DFT results

When a Gd-for-In substitution in ordered In₀.₅Al₀.₅P (space group P-4m2) is calculated with r2SCAN meta-GGA, the QTAIM charge of the Gd atom with the defect in the 0 charge state is 1.73 e.